Simulation summary

WC gives orthorhombic Ta3VS10 (space group Amm2) an atomic volume of 27.2 Å³ per atom.
RPBE predicts that orthorhombic Mg2CdPb (space group Pmm2) (remark: doubtful: the k-mesh, or the interpolation on it, may be too coarse) has a density of states within about 0.2 eV of the Fermi energy of 0.354 states/eV per atom and a ⟨vF⟩ of 9.632 10⁵ m/s.
LAK gives orthorhombic ScPb2TaO6 (space group Pmm2) (remark: doubtful: it includes the strain energy of another functional's geometry) a formation energy per atom of -2.68 eV per atom.
GGA-PBE predicts that trigonal GaBiO4 (space group P3121) ((0001) plane strained biaxially by +1.5%) has a unit-cell edge length a of 5.379 angstrom, a c-axis length of 12.45 angstrom, a theoretical density of 5.473 g/cm³, a mean NN distance of 1.893 angstrom, a minimum distance from Bi to its nearest neighbors of 2.026 angstrom and a maximum distance from Bi to its first-shell neighbors of 2.039 angstrom.
LAK predicts that tetragonal Sr2PbTiO6 (space group I4/m) (remark: doubtful: it includes the strain energy of another functional's geometry) has a formation energy per atom of -2.69 eV per atom.
r2SCAN+rVV10 gives monoclinic WMoO4 (space group Cm) (at a pressure of 4 GPa) an orientationally averaged effective hole mass (harmonic average) of 0.431 m0.
r2SCAN+rVV10 gives monoclinic Pd2Ni2SiGe3 (space group Pm) ((001) plane strained biaxially by -3%) a theoretical bandgap energy of 0.00 eV.
GFN1-xTB (tight binding) gives cubic SnSi3C4 (space group P-43m) (ε_[111] = +1.6%, uniaxial) an electron effective mass of 0.52 m0.
PET-MAD-S 1.6 (machine-learned potential) gives trigonal TaHf2C3 (space group P-3m1) a C44 of 193.7 GPa, a Hill-averaged Poisson ratio of 0.217, a polycrystalline P-wave velocity of 5.829 km s⁻¹, a transverse sound velocity vt of the polycrystalline aggregate of 3.502 km s⁻¹ and a Debye temperature from elastic constants of 504.1 K.
GGA-PBE gives trigonal HfTa2C2Si (space group P-3m1) (remark: doubtful: it includes the strain energy of another functional's geometry) a formation energy per atom of -0.61 eV per atom.
GGA-PBEsol predicts that trigonal Fe6SnGe2Si3 (space group P3m1) has an atomic volume of 13.7 Å³ per atom.
GGA-PBEsol predicts that Na3Cl2Br (space group I4/mmm) (+2% biaxial strain in the (110) plane) has a strain energy Es of 2.323 meV atom⁻¹ and a mean biaxial stress (tension positive) of 1.027 GPa.
r2SCAN+D3(BJ)-ATM predicts that hexagonal Ca2H3NO6 (space group P-62m) (remark: without LO-TO splitting) has a maximum zone-center phonon frequency (no LO-TO splitting) of 3837 cm⁻¹.
GGA-PBEsol predicts that a 2D sheet of ZrS2 (zirconium disulphide) (uniaxially strained in-plane by +4.8%, normal to a shortest lattice vector) has a mean NN distance of 2.552 angstrom, a geometric thickness (center to center of the outermost atoms) of 2.827 angstrom, a minimum distance from S to its nearest neighbors of 2.552 angstrom, a maximum distance from S to its first-shell neighbors of 2.594 angstrom and a transverse in-plane strain ε_trans of -0.738 %.
SevenNet-0 (machine-learned potential) predicts that orthorhombic In2AlAsSb2 (space group Imm2) ((001) plane strained biaxially by -4.5%) has a strain energy Es of 21.84 meV atom⁻¹ and a mean biaxial stress (tension positive) of -2.498 GPa.
PET-OMat-S (machine-learned potential) predicts that Al8P3As5 (space group Pm) has an atomic volume of 22.5 Å³ per atom.